DFT results

formula  symmetry  theory  low-frequency dielectric constant
SrCaZr2O6  P21/m  r²SCAN  39.4
Pd2TlSe3  No. 166  r2SCAN+rVV10  22.0
ordered CoAs0.5P1.5  No. 4  r²SCAN  31.0
TlCaBr3 (thallium calcium bromide)  No. 63  r2SCAN+rVV10  10.5